Relaxed structures from a DFT study of S on O's site next to Ta on Hf's site in HfO2 (P21/c); on the O site with 3 Hf at a mean 2.08 Å

They can include metastable forms, forms that only their symmetry keeps from distorting, and reference structures, such as a clean host or a free molecule. Many lattices were held, and may come from another functional. Learned potentials proposed many of the starting structures, and made any amorphous part.

A supercell with the defect (47 Hf, 95 O, 1 S and 1 Ta atoms, charge -1, net moment 2 μB), relaxed in HSE06:
144
Lattice="-4.2489 10.3633 -5.2169 4.2489 10.3633 5.2169 11.0918 -5.1816 -5.2374" pbc="T T T"
Hf 7.595 5.197 -8.839
O 6.079 6.456 -7.928
O 6.58 3.762 -7.7
O 6.627 9.03 -7.737
O 8.446 0.823 -7.026
O 3.333 6.026 -7.009
O 8.459 11.207 -7.018
O 8.313 5.79 -6.807
Hf 5.09 10.131 -6.77
Hf 5.052 4.963 -6.723
Hf 7.328 7.516 -6.366
Hf 7.309 2.34 -6.289
Hf 2.184 7.562 -6.3
O 9.067 3.353 -6.068
O 9.042 8.601 -6.091
O 9.035 -1.746 -6.046
O 3.897 3.443 -6.012
O 3.906 8.633 -6.035
O -1.211 8.655 -6.006
O 10.853 -3.964 -5.362
O 10.862 1.279 -5.36
O 5.739 11.605 -5.353
O 10.847 11.595 -5.355
O 5.735 1.24 -5.333
O 0.625 6.446 -5.331
O 5.72 6.432 -5.332
O 10.835 6.443 -5.336
O 0.649 11.63 -5.326
O 6.215 3.916 -5.12
O 1.098 9.119 -5.103
O 6.218 9.095 -5.131
O 8.039 1.72 -4.406
O 2.93 6.912 -4.411
O 8.012 6.962 -4.407
O 2.971 12.086 -4.447
O 8.014 12.073 -4.436
Hf 9.808 -2.395 -4.159
Hf 9.776 2.795 -4.163
Hf 4.655 7.992 -4.151
Hf 9.756 7.985 -4.16
Hf 9.713 13.112 -4.161
Hf 4.663 13.173 -4.157
Hf 4.655 2.804 -4.133
Hf -0.465 7.997 -4.131
Ta -0.233 13.301 -4.133
S -2.39 12.461 -3.862
Hf 6.878 0.198 -3.69
Hf 12.04 0.228 -3.723
Hf 1.762 5.405 -3.691
Hf 6.882 5.404 -3.727
Hf 11.981 5.405 -3.715
Hf 1.756 10.623 -3.687
Hf 6.858 10.559 -3.712
Hf 11.978 10.56 -3.718
Hf 6.877 15.76 -3.705
O 8.613 4.339 -3.47
O 8.59 -0.895 -3.44
O 3.48 4.32 -3.414
O -1.674 9.492 -3.403
O 3.481 9.5 -3.422
O 8.599 9.511 -3.443
O 3.51 14.695 -3.433
O 8.586 14.661 -3.426
O 5.305 1.331 -2.723
O 10.429 1.335 -2.749
O 0.187 6.515 -2.728
O 5.312 6.521 -2.728
O 10.417 6.52 -2.74
O 0.232 11.68 -2.666
O 5.315 11.697 -2.738
O 10.409 11.663 -2.745
O 5.313 16.891 -2.734
O 5.78 -1.331 -2.496
O 5.797 3.843 -2.548
O 10.903 3.846 -2.526
O 0.684 3.857 -2.501
O 0.656 9.026 -2.507
O 5.793 9.026 -2.509
O 10.894 9.015 -2.51
O 5.798 14.204 -2.501
O 0.786 14.27 -2.459
O 7.622 0.852 -1.829
O 2.494 6.048 -1.791
O 7.613 6.041 -1.818
O 12.713 6.04 -1.822
O 7.612 11.227 -1.817
O 2.544 11.26 -1.815
O 2.537 16.44 -1.81
O 2.492 0.884 -1.745
Hf 9.338 4.97 -1.554
Hf -0.892 15.324 -1.559
Hf 4.224 -0.201 -1.507
Hf -0.899 4.977 -1.526
Hf 4.246 4.98 -1.539
Hf 9.332 10.143 -1.546
Hf -0.922 10.153 -1.51
Hf 4.224 10.15 -1.541
Hf 4.227 15.328 -1.538
Hf 1.341 2.426 -1.097
Hf 6.458 2.382 -1.103
Hf 11.531 2.367 -1.118
Hf 1.324 7.577 -1.092
Hf 6.443 7.554 -1.091
Hf 11.559 7.555 -1.089
Hf 1.326 12.736 -1.085
Hf 6.437 12.729 -1.086
Hf 1.331 17.911 -1.082
O 8.217 3.427 -0.859
O 3.132 3.443 -0.797
O 13.259 3.438 -0.838
O 8.158 8.642 -0.817
O 3.052 8.653 -0.815
O 3.06 13.825 -0.808
O 9.986 6.434 -0.126
O 4.857 6.472 -0.114
O 4.877 11.622 -0.117
O 5.554 4.01 0.002
O 10.485 3.929 0.096
O 0.202 4 0.063
O 0.229 9.135 0.1
O 5.362 9.123 0.116
O 10.464 9.098 0.103
O 0.238 14.274 0.117
O 5.36 14.295 0.112
O 0.198 19.41 0.122
O 7.185 6.923 0.79
O 12.305 6.897 0.793
O 2.022 7.005 0.824
O 2.067 12.089 0.799
O 7.175 12.085 0.819
O 2.06 17.262 0.813
Hf 3.79 8.004 1.081
Hf 8.897 7.997 1.078
Hf 3.789 13.173 1.072
Hf 6.016 5.414 1.517
Hf 6.001 10.584 1.542
O 2.792 4.584 1.714
O 2.628 9.529 1.793
O 7.723 9.505 1.821
O 2.618 14.674 1.8
O 4.481 6.572 2.51
O 4.444 11.716 2.495
O 4.924 9.056 2.738
Hf 3.343 10.145 3.692
